DFT results

r²SCAN predicts that B4Mn4Y (space group P2/c) (plane: (0 1 0), along: 1 0 0) has an ideal shear strength (ISS) of 16.2 GPa and a shear strain corresponding to the ideal shear strength of 20 %.